Relaxed structures from a DFT study of O2 adsorbed on graphite(0001)

They can include metastable forms and reference structures, such as a clean host or a free molecule. Learned potentials proposed many of the starting structures, and made any amorphous part.

A slab (C150O2, net moment 2 μB), relaxed in r2SCAN+rVV10 with the first 100 atoms held:
152
Lattice="12.2736 0 0 -6.1368 10.6293 0 0 0 24" pbc="T T F"
C 0 0 5
C 2.455 0 5
C 4.909 0 5
C 7.364 0 5
C 9.819 0 5
C 0 1.417 5
C 2.455 1.417 5
C 4.909 1.417 5
C 7.364 1.417 5
C 9.819 1.417 5
C -1.227 2.126 5
C 1.227 2.126 5
C 3.682 2.126 5
C 6.137 2.126 5
C 8.591 2.126 5
C -1.227 3.543 5
C 1.227 3.543 5
C 3.682 3.543 5
C 6.137 3.543 5
C 8.591 3.543 5
C -2.455 4.252 5
C 0 4.252 5
C 2.455 4.252 5
C 4.909 4.252 5
C 7.364 4.252 5
C -2.455 5.669 5
C 0 5.669 5
C 2.455 5.669 5
C 4.909 5.669 5
C 7.364 5.669 5
C -3.682 6.378 5
C -1.227 6.378 5
C 1.227 6.378 5
C 3.682 6.378 5
C 6.137 6.378 5
C -3.682 7.795 5
C -1.227 7.795 5
C 1.227 7.795 5
C 3.682 7.795 5
C 6.137 7.795 5
C -4.909 8.503 5
C -2.455 8.503 5
C 0 8.503 5
C 2.455 8.503 5
C 4.909 8.503 5
C -4.909 9.921 5
C -2.455 9.921 5
C 0 9.921 5
C 2.455 9.921 5
C 4.909 9.921 5
C 0 0 8.342
C 2.455 0 8.342
C 4.909 0 8.342
C 7.364 0 8.342
C 9.819 0 8.342
C 1.227 0.709 8.342
C 3.682 0.709 8.342
C 6.137 0.709 8.342
C 8.591 0.709 8.342
C 11.046 0.709 8.342
C -1.227 2.126 8.342
C 1.227 2.126 8.342
C 3.682 2.126 8.342
C 6.137 2.126 8.342
C 8.591 2.126 8.342
C 0 2.834 8.342
C 2.455 2.834 8.342
C 4.909 2.834 8.342
C 7.364 2.834 8.342
C 9.819 2.834 8.342
C -2.455 4.252 8.342
C 0 4.252 8.342
C 2.455 4.252 8.342
C 4.909 4.252 8.342
C 7.364 4.252 8.342
C -1.227 4.96 8.342
C 1.227 4.96 8.342
C 3.682 4.96 8.342
C 6.137 4.96 8.342
C 8.591 4.96 8.342
C -3.682 6.378 8.342
C -1.227 6.378 8.342
C 1.227 6.378 8.342
C 3.682 6.378 8.342
C 6.137 6.378 8.342
C -2.455 7.086 8.342
C 0 7.086 8.342
C 2.455 7.086 8.342
C 4.909 7.086 8.342
C 7.364 7.086 8.342
C -4.909 8.503 8.342
C -2.455 8.503 8.342
C 0 8.503 8.342
C 2.455 8.503 8.342
C 4.909 8.503 8.342
C -3.682 9.212 8.342
C -1.227 9.212 8.342
C 1.227 9.212 8.342
C 3.682 9.212 8.342
C 6.137 9.212 8.342
C 0.033 0.018 11.71
C 2.487 0.018 11.71
C 4.942 0.018 11.707
C 7.397 0.018 11.705
C 9.852 0.018 11.708
C 0.033 1.435 11.71
C 2.487 1.435 11.71
C 4.942 1.435 11.705
C 7.397 1.435 11.699
C 9.851 1.435 11.706
C -1.195 2.144 11.708
C 1.26 2.144 11.71
C 3.715 2.144 11.707
C 6.17 2.144 11.698
C 8.624 2.144 11.7
C -1.195 3.561 11.709
C 1.26 3.561 11.71
C 3.715 3.561 11.707
C 6.169 3.561 11.699
C 8.624 3.561 11.701
C -2.422 4.269 11.707
C 0.033 4.269 11.71
C 2.488 4.269 11.709
C 4.942 4.269 11.705
C 7.397 4.269 11.7
C -2.422 5.687 11.709
C 0.033 5.687 11.71
C 2.488 5.687 11.71
C 4.942 5.687 11.708
C 7.397 5.687 11.706
C -3.649 6.395 11.709
C -1.195 6.395 11.71
C 1.26 6.395 11.71
C 3.715 6.395 11.71
C 6.17 6.395 11.708
C -3.649 7.813 11.71
C -1.195 7.813 11.71
C 1.26 7.813 11.71
C 3.715 7.813 11.71
C 6.17 7.813 11.71
C -4.877 8.521 11.71
C -2.422 8.521 11.71
C 0.033 8.521 11.71
C 2.487 8.521 11.71
C 4.942 8.521 11.71
C -4.877 9.938 11.711
C -2.422 9.938 11.71
C 0.033 9.938 11.708
C 2.487 9.938 11.708
C 4.942 9.938 11.71
O 7.681 2.359 14.777
O 6.908 3.287 14.781

A slab (C150O2, net moment 2 μB), relaxed in r2SCAN+rVV10 with the first 100 atoms held:
152
Lattice="12.2736 0 0 -6.1368 10.6293 0 0 0 24" pbc="T T F"
C 0 0 5
C 2.455 0 5
C 4.909 0 5
C 7.364 0 5
C 9.819 0 5
C 0 1.417 5
C 2.455 1.417 5
C 4.909 1.417 5
C 7.364 1.417 5
C 9.819 1.417 5
C -1.227 2.126 5
C 1.227 2.126 5
C 3.682 2.126 5
C 6.137 2.126 5
C 8.591 2.126 5
C -1.227 3.543 5
C 1.227 3.543 5
C 3.682 3.543 5
C 6.137 3.543 5
C 8.591 3.543 5
C -2.455 4.252 5
C 0 4.252 5
C 2.455 4.252 5
C 4.909 4.252 5
C 7.364 4.252 5
C -2.455 5.669 5
C 0 5.669 5
C 2.455 5.669 5
C 4.909 5.669 5
C 7.364 5.669 5
C -3.682 6.378 5
C -1.227 6.378 5
C 1.227 6.378 5
C 3.682 6.378 5
C 6.137 6.378 5
C -3.682 7.795 5
C -1.227 7.795 5
C 1.227 7.795 5
C 3.682 7.795 5
C 6.137 7.795 5
C -4.909 8.503 5
C -2.455 8.503 5
C 0 8.503 5
C 2.455 8.503 5
C 4.909 8.503 5
C -4.909 9.921 5
C -2.455 9.921 5
C 0 9.921 5
C 2.455 9.921 5
C 4.909 9.921 5
C 0 0 8.342
C 2.455 0 8.342
C 4.909 0 8.342
C 7.364 0 8.342
C 9.819 0 8.342
C 1.227 0.709 8.342
C 3.682 0.709 8.342
C 6.137 0.709 8.342
C 8.591 0.709 8.342
C 11.046 0.709 8.342
C -1.227 2.126 8.342
C 1.227 2.126 8.342
C 3.682 2.126 8.342
C 6.137 2.126 8.342
C 8.591 2.126 8.342
C 0 2.834 8.342
C 2.455 2.834 8.342
C 4.909 2.834 8.342
C 7.364 2.834 8.342
C 9.819 2.834 8.342
C -2.455 4.252 8.342
C 0 4.252 8.342
C 2.455 4.252 8.342
C 4.909 4.252 8.342
C 7.364 4.252 8.342
C -1.227 4.96 8.342
C 1.227 4.96 8.342
C 3.682 4.96 8.342
C 6.137 4.96 8.342
C 8.591 4.96 8.342
C -3.682 6.378 8.342
C -1.227 6.378 8.342
C 1.227 6.378 8.342
C 3.682 6.378 8.342
C 6.137 6.378 8.342
C -2.455 7.086 8.342
C 0 7.086 8.342
C 2.455 7.086 8.342
C 4.909 7.086 8.342
C 7.364 7.086 8.342
C -4.909 8.503 8.342
C -2.455 8.503 8.342
C 0 8.503 8.342
C 2.455 8.503 8.342
C 4.909 8.503 8.342
C -3.682 9.212 8.342
C -1.227 9.212 8.342
C 1.227 9.212 8.342
C 3.682 9.212 8.342
C 6.137 9.212 8.342
C 0.138 1.387 11.712
C 2.593 1.387 11.711
C 5.048 1.387 11.71
C 7.503 1.387 11.71
C 9.957 1.387 11.711
C -1.089 2.096 11.712
C 1.366 2.096 11.711
C 3.821 2.096 11.709
C 6.275 2.096 11.708
C 8.73 2.096 11.71
C -1.089 3.513 11.712
C 1.366 3.513 11.711
C 3.821 3.513 11.707
C 6.275 3.513 11.703
C 8.73 3.513 11.708
C -2.316 4.222 11.71
C 0.138 4.222 11.712
C 2.593 4.222 11.709
C 5.048 4.222 11.7
C 7.503 4.222 11.702
C -2.316 5.639 11.71
C 0.138 5.639 11.712
C 2.593 5.639 11.709
C 5.048 5.639 11.699
C 7.503 5.639 11.702
C -3.544 6.348 11.707
C -1.089 6.348 11.712
C 1.366 6.348 11.711
C 3.821 6.348 11.705
C 6.275 6.348 11.7
C -3.544 7.765 11.709
C -1.089 7.765 11.712
C 1.366 7.765 11.711
C 3.821 7.765 11.708
C 6.275 7.765 11.706
C -4.771 8.473 11.709
C -2.316 8.473 11.711
C 0.138 8.473 11.712
C 2.593 8.473 11.711
C 5.048 8.473 11.709
C -4.771 9.891 11.711
C -2.316 9.891 11.712
C 0.138 9.891 11.712
C 2.593 9.891 11.712
C 5.048 9.891 11.711
C -5.998 10.599 11.711
C -3.544 10.599 11.712
C -1.089 10.599 11.711
C 1.366 10.599 11.711
C 3.82 10.599 11.712
O 6.637 4.905 14.769
O 5.481 5.253 14.799

A slab (C150O2, net moment 2 μB), relaxed in r2SCAN+rVV10 with the first 100 atoms held:
152
Lattice="12.2736 0 0 -6.1368 10.6293 0 0 0 24" pbc="T T F"
C 0 0 5
C 2.455 0 5
C 4.909 0 5
C 7.364 0 5
C 9.819 0 5
C 0 1.417 5
C 2.455 1.417 5
C 4.909 1.417 5
C 7.364 1.417 5
C 9.819 1.417 5
C -1.227 2.126 5
C 1.227 2.126 5
C 3.682 2.126 5
C 6.137 2.126 5
C 8.591 2.126 5
C -1.227 3.543 5
C 1.227 3.543 5
C 3.682 3.543 5
C 6.137 3.543 5
C 8.591 3.543 5
C -2.455 4.252 5
C 0 4.252 5
C 2.455 4.252 5
C 4.909 4.252 5
C 7.364 4.252 5
C -2.455 5.669 5
C 0 5.669 5
C 2.455 5.669 5
C 4.909 5.669 5
C 7.364 5.669 5
C -3.682 6.378 5
C -1.227 6.378 5
C 1.227 6.378 5
C 3.682 6.378 5
C 6.137 6.378 5
C -3.682 7.795 5
C -1.227 7.795 5
C 1.227 7.795 5
C 3.682 7.795 5
C 6.137 7.795 5
C -4.909 8.503 5
C -2.455 8.503 5
C 0 8.503 5
C 2.455 8.503 5
C 4.909 8.503 5
C -4.909 9.921 5
C -2.455 9.921 5
C 0 9.921 5
C 2.455 9.921 5
C 4.909 9.921 5
C 0 0 8.342
C 2.455 0 8.342
C 4.909 0 8.342
C 7.364 0 8.342
C 9.819 0 8.342
C 1.227 0.709 8.342
C 3.682 0.709 8.342
C 6.137 0.709 8.342
C 8.591 0.709 8.342
C 11.046 0.709 8.342
C -1.227 2.126 8.342
C 1.227 2.126 8.342
C 3.682 2.126 8.342
C 6.137 2.126 8.342
C 8.591 2.126 8.342
C 0 2.834 8.342
C 2.455 2.834 8.342
C 4.909 2.834 8.342
C 7.364 2.834 8.342
C 9.819 2.834 8.342
C -2.455 4.252 8.342
C 0 4.252 8.342
C 2.455 4.252 8.342
C 4.909 4.252 8.342
C 7.364 4.252 8.342
C -1.227 4.96 8.342
C 1.227 4.96 8.342
C 3.682 4.96 8.342
C 6.137 4.96 8.342
C 8.591 4.96 8.342
C -3.682 6.378 8.342
C -1.227 6.378 8.342
C 1.227 6.378 8.342
C 3.682 6.378 8.342
C 6.137 6.378 8.342
C -2.455 7.086 8.342
C 0 7.086 8.342
C 2.455 7.086 8.342
C 4.909 7.086 8.342
C 7.364 7.086 8.342
C -4.909 8.503 8.342
C -2.455 8.503 8.342
C 0 8.503 8.342
C 2.455 8.503 8.342
C 4.909 8.503 8.342
C -3.682 9.212 8.342
C -1.227 9.212 8.342
C 1.227 9.212 8.342
C 3.682 9.212 8.342
C 6.137 9.212 8.342
C 0.089 1.36 11.693
C 2.543 1.36 11.695
C 4.998 1.36 11.702
C 7.453 1.36 11.704
C 9.908 1.36 11.701
C -1.139 2.068 11.698
C 1.316 2.069 11.694
C 3.771 2.069 11.7
C 6.226 2.068 11.704
C 8.68 2.068 11.703
C -1.139 3.486 11.701
C 1.316 3.486 11.7
C 3.771 3.486 11.702
C 6.226 3.486 11.704
C 8.68 3.486 11.703
C -2.366 4.194 11.703
C 0.089 4.194 11.701
C 2.544 4.194 11.702
C 4.998 4.194 11.704
C 7.453 4.194 11.704
C -2.366 5.611 11.704
C 0.089 5.612 11.703
C 2.544 5.611 11.703
C 4.998 5.611 11.704
C 7.453 5.612 11.704
C -3.593 6.32 11.703
C -1.139 6.32 11.704
C 1.316 6.32 11.704
C 3.771 6.32 11.703
C 6.226 6.32 11.703
C -3.593 7.737 11.702
C -1.139 7.737 11.704
C 1.316 7.737 11.704
C 3.771 7.737 11.703
C 6.226 7.737 11.701
C -4.821 8.446 11.7
C -2.366 8.446 11.702
C 0.089 8.446 11.704
C 2.544 8.446 11.703
C 4.998 8.446 11.701
C -4.821 9.863 11.695
C -2.366 9.863 11.701
C 0.089 9.863 11.704
C 2.544 9.863 11.703
C 4.998 9.863 11.699
C -6.048 10.572 11.694
C -3.593 10.572 11.696
C -1.139 10.572 11.703
C 1.316 10.572 11.704
C 3.771 10.572 11.701
O 0.677 0.575 14.778
O 1.845 0.881 14.777

A slab (C150O2, net moment 2 μB), relaxed in r2SCAN+rVV10 with the first 100 atoms held:
152
Lattice="12.2736 0 0 -6.1368 10.6293 0 0 0 24" pbc="T T F"
C 0 0 5
C 2.455 0 5
C 4.909 0 5
C 7.364 0 5
C 9.819 0 5
C 0 1.417 5
C 2.455 1.417 5
C 4.909 1.417 5
C 7.364 1.417 5
C 9.819 1.417 5
C -1.227 2.126 5
C 1.227 2.126 5
C 3.682 2.126 5
C 6.137 2.126 5
C 8.591 2.126 5
C -1.227 3.543 5
C 1.227 3.543 5
C 3.682 3.543 5
C 6.137 3.543 5
C 8.591 3.543 5
C -2.455 4.252 5
C 0 4.252 5
C 2.455 4.252 5
C 4.909 4.252 5
C 7.364 4.252 5
C -2.455 5.669 5
C 0 5.669 5
C 2.455 5.669 5
C 4.909 5.669 5
C 7.364 5.669 5
C -3.682 6.378 5
C -1.227 6.378 5
C 1.227 6.378 5
C 3.682 6.378 5
C 6.137 6.378 5
C -3.682 7.795 5
C -1.227 7.795 5
C 1.227 7.795 5
C 3.682 7.795 5
C 6.137 7.795 5
C -4.909 8.503 5
C -2.455 8.503 5
C 0 8.503 5
C 2.455 8.503 5
C 4.909 8.503 5
C -4.909 9.921 5
C -2.455 9.921 5
C 0 9.921 5
C 2.455 9.921 5
C 4.909 9.921 5
C 0 0 8.342
C 2.455 0 8.342
C 4.909 0 8.342
C 7.364 0 8.342
C 9.819 0 8.342
C 1.227 0.709 8.342
C 3.682 0.709 8.342
C 6.137 0.709 8.342
C 8.591 0.709 8.342
C 11.046 0.709 8.342
C -1.227 2.126 8.342
C 1.227 2.126 8.342
C 3.682 2.126 8.342
C 6.137 2.126 8.342
C 8.591 2.126 8.342
C 0 2.834 8.342
C 2.455 2.834 8.342
C 4.909 2.834 8.342
C 7.364 2.834 8.342
C 9.819 2.834 8.342
C -2.455 4.252 8.342
C 0 4.252 8.342
C 2.455 4.252 8.342
C 4.909 4.252 8.342
C 7.364 4.252 8.342
C -1.227 4.96 8.342
C 1.227 4.96 8.342
C 3.682 4.96 8.342
C 6.137 4.96 8.342
C 8.591 4.96 8.342
C -3.682 6.378 8.342
C -1.227 6.378 8.342
C 1.227 6.378 8.342
C 3.682 6.378 8.342
C 6.137 6.378 8.342
C -2.455 7.086 8.342
C 0 7.086 8.342
C 2.455 7.086 8.342
C 4.909 7.086 8.342
C 7.364 7.086 8.342
C -4.909 8.503 8.342
C -2.455 8.503 8.342
C 0 8.503 8.342
C 2.455 8.503 8.342
C 4.909 8.503 8.342
C -3.682 9.212 8.342
C -1.227 9.212 8.342
C 1.227 9.212 8.342
C 3.682 9.212 8.342
C 6.137 9.212 8.342
C -0.036 1.337 11.711
C 2.419 1.337 11.711
C 4.873 1.337 11.711
C 7.328 1.337 11.711
C 9.783 1.337 11.711
C 1.191 2.045 11.711
C 3.646 2.045 11.711
C 6.101 2.045 11.711
C 8.556 2.045 11.711
C 11.01 2.045 11.711
C -1.263 3.463 11.709
C 1.191 3.463 11.709
C 3.646 3.463 11.71
C 6.101 3.463 11.711
C 8.555 3.463 11.711
C -0.036 4.171 11.706
C 2.419 4.171 11.708
C 4.873 4.171 11.711
C 7.328 4.171 11.711
C 9.783 4.171 11.709
C -2.491 5.589 11.707
C -0.036 5.589 11.701
C 2.418 5.589 11.705
C 4.873 5.589 11.711
C 7.328 5.589 11.711
C -1.263 6.297 11.702
C 1.191 6.297 11.699
C 3.646 6.297 11.708
C 6.101 6.297 11.711
C 8.556 6.297 11.71
C -3.718 7.714 11.71
C -1.263 7.714 11.702
C 1.191 7.714 11.7
C 3.646 7.714 11.709
C 6.101 7.714 11.711
C -2.491 8.423 11.707
C -0.036 8.423 11.701
C 2.418 8.423 11.706
C 4.873 8.423 11.711
C 7.328 8.423 11.711
C -4.945 9.84 11.711
C -2.491 9.84 11.709
C -0.036 9.84 11.707
C 2.419 9.84 11.709
C 4.873 9.84 11.711
C -3.718 10.549 11.711
C -1.263 10.549 11.709
C 1.191 10.549 11.709
C 3.646 10.549 11.711
C 6.101 10.549 11.711
O 0.714 6.903 14.788
O -0.484 7.053 14.775
